Calculated properties

When an O atom (bonded to 1 In and 3 Zn; 2.96 Å from the defect) at interstitial H (charge -1; as a hydroxyl; nearest metals Zn at 2.4 Å, In at 2.5 Å, Zn at 2.5 Å, Zn at 2.9 Å and Ga at 3.1 Å) in InGaZnO4 (amorphous, low density, 4.75 g/cm³) is calculated with LAK on r²SCAN geometries (remark: such values missed their lab check; a learned potential made the glass; metals trap two of the electrons, and in HSE06 such forms are almost never as stable as charge +1), the C_Q(¹⁷O) is -1.41 MHz.